γ-GaSe, 2D sheet, thickness of 3 layers by r²SCAN+D3(BJ) => cleavage energy 0.3 J/m²